With rev-vdW-DF2, we obtain for Al₂NP (space group R3m, rhombohedral) (+1.6% biaxial (101̄0) strain at constant perpendicular cell length) a strain energy E_s of 6.697 meV/atom and an average of the two in-plane principal stresses (tension taken as positive) of 4.379 GPa. With r2SCAN, we obtain for ordered In₀.₇₅Al₀.₂₅P (space group R3̄m, rhombohedral) (+3% axial strain along [0001] at fixed cross-section) a strain energy E_s of 7.518 meV/atom and a σ_uniaxial (tensile > 0) of 4.042 GPa. With EAM (force field), we obtain for the Co-Ni compound Co₄Ni (space group Immm, orthorhombic) (+1.6% biaxial strain parallel to (100)) a strain energy E_s of 6.947 meV/atom and an average of the two in-plane principal stresses (tension taken as positive) of 6.080 GPa. With PET-OMAD-S (machine-learned potential), we obtain for the Ti-Ir compound Ti₂Ir (space group Fd3̄m, cubic) (-1.2% biaxial strain parallel to (111)) a strain energy E_s of 3.272 meV/atom and an average of the two in-plane principal stresses (tension taken as positive) of -2.735 GPa. Calculations on Sr2MgH6 (space group P-3m1) (+1% uniaxial strain along [11-20]) with mBEEF yield a strain energy E_s of 0.251 meV/atom and a σ_uniaxial (tensile > 0) of 0.807 GPa. With PET-OMAD-S (machine-learned potential), we obtain for ordered TaW₄.₅Mo₀.₅ (space group P3̄m1, trigonal) (-1.6% biaxial strain parallel to (112̄0)) a strain energy E_s of 11.12 meV/atom and an average of the two in-plane principal stresses (tension taken as positive) of -7.231 GPa. With PET-OMat-S (machine-learned potential), we obtain for Rb₂SBr₄ (space group I4/mmm, tetragonal) (+1.5% shear deformation between [100] and [001]) a strain energy E_s of 0.109 meV/atom and a shear component of the stress tensor of 0.059 GPa. Calculations on SiC₂N₄ (space group Pn3̄m, cubic) (+1.2% biaxial strain parallel to (111)) with SevenNet-0 (machine-learned potential) yield a strain energy E_s of -2.901 meV/atom and an average of the two in-plane principal stresses (tension taken as positive) of -3.047 GPa.